Computed values

Q: What does PBEsol give for La on Ti's site in a stack of monoclinic HfO₂(010) between TiN(001) electrodes (1.0 Å from the electrode's outer plane at interface 1, at a site bonded to 5 N + 1 O, 9.4×10¹³ per cm²) (remark: one site in one model; includes a wider rearrangement of the stack; only its sign was checked against measurements)?
A: The change in electron barrier height, ΔΦB,n (positive = higher EWF) is -0.10 eV.

Task: estimate the LAK result for La occupying one Zr site in a stack of orthorhombic-phase Hf₀.₅Zr₀.₅O₂ between (111)-oriented TiN electrodes (2.5 Å from the electrode's outer plane at interface 1, at a site bonded to 6 O, 6.3×10¹³ per cm²) (remark: one site in one model; the oxide holds a little charge at the Fermi level; only its sign was checked against measurements).
Answer: change in electron barrier height, ΔΦB,n (positive = higher EWF) 0.01 eV

Task: estimate the PBEsol result for Al substituting for Ti in a Ti₃AlC(001)/monoclinic HfO₂(001)/Ti₃AlC(001) stack (in the electrode's outer plane at interface 1, at a site bonded to 4 Al + 1 C + 1 O, 7.5×10¹³ per cm²) (remark: one site in one model; the oxide holds a little charge at the Fermi level; only its sign was checked against measurements).
Answer: change in electron barrier height, ΔΦB,n (positive = higher EWF) 0.09 eV

Task: estimate the LAK result for O on N's site in a stack of amorphous HfO2 and amorphous SiO2 between TiN(001) electrodes with 1.7 more O per nm² (in the electrode's outer plane at interface 1 (with the amorphous HfO2), at a site bonded to 5 Ti, 8.6×10¹³ per cm²) (remark: one site in one model; only its sign was checked against measurements).
Answer: change in electron barrier height, ΔΦB,n (positive = higher EWF) -0.04 eV